When amorphous tantalum zirconium titanium oxide (Zr/(Ta+Zr+Ti) = 0.38, Ti/(Ta+Zr+Ti) = 0.19) is calculated with r2SCAN+rVV10 (remark: a learned potential made the glass), the mass density (ρ) is 6.49 g/cm^3.
We ran r2SCAN+rVV10 on amorphous Al-B-O (cation ratio Al:B = 57:43) (remark: a learned potential made the glass) and found that its mass density (ρ) is 2.640 g/cm^3, its Young's modulus (Y) is 101.423 GPa, its average cation coordination number is 3.946, its average bond length d_avg is 1.669 angstrom and its formation energy per atom is -2.905 eV/atom.
We ran r2SCAN+rVV10 on amorphous In-Ga-Al-O (cation ratio In:Ga:Al = 65:20:15) (remark: a learned potential made the glass) and found that its mass density (ρ) is 6.076 g/cm^3, its Young's modulus (Y) is 110.929 GPa, its average cation coordination number is 5.230, its average bond length d_avg is 2.063 angstrom and its formation energy per atom is -2.031 eV/atom.
We ran r2SCAN+rVV10 on amorphous ZTO (Zn:Sn = 66:34) (remark: a learned potential made the glass) and found that its mass density (ρ) is 6.143 g/cm^3, its Young's modulus (Y) is 116.288 GPa, its average cation coordination number is 4.873, its average bond length d_avg is 2.028 angstrom and its formation energy per atom is -1.656 eV/atom.